1. near-interface O vacancy in SiO2/Si(110), 0.1 Å into the Si from interface 1, total charge 0, reaction: Si-Si + H2 → Si-H + H-Si: r²SCAN + transition-state theory with a kT/h prefactor (remark: one path at one site in one model; not checked against measurements) log10 of the forward rate constant (s⁻¹) from the ZPE-corrected barrier at 125 °C -15.2, log10 of the forward rate constant (s⁻¹) from the ZPE-corrected barrier at 400 °C -3.5, log10 kr (s⁻¹, ZPE-corrected, T = 125 °C) -16.6, log10 kr (s⁻¹, ZPE-corrected, T = 400 °C) -4.3
2. SiO2 layer on Si0.75Ge0.25(001) strained to match silicon in-plane, Si dangling bond (backed by two Si and one Ge, a centre of the Pb family) near the interface, 0.9 Å into the Si0.75Ge0.25 from interface 1, total charge 0, reaction: Si-H + H2S → Si-SH + H2: RPBE + transition-state theory with a kT/h prefactor (remark: one path at one site in one model; the reactants have a lower arrangement; not checked against measurements) log10 of the forward rate constant (s⁻¹) from the ZPE-corrected barrier at 125 °C 1.0, log10 of the forward rate constant (s⁻¹) from the ZPE-corrected barrier at 400 °C 6.1